Crystal  Symmetry  Functional  Result
MoV₄Ti  P2₁/m  r²SCAN  average Ti Bader charge 0.91 e; average V Bader charge 0.10 e; average Mo Bader charge -1.32 e
Sn₂Ag₄Y₃Si₂  Immm  r²SCAN  average Y Bader charge 1.69 e; average Ag Bader charge -0.61 e; average Sn Bader charge -0.39 e; average Si Bader charge -0.93 e